First-principles data

According to rev-vdW-DF2, ClF3 adsorbed on bare Rh(111) (coverage 1.01 per nm², reacted: split into Cl (on Rh) and 3 × F (on Rh), 3 Cl-F bonds opened) has a shortest adsorbate–surface Cl–Rh distance of 2.43 Å.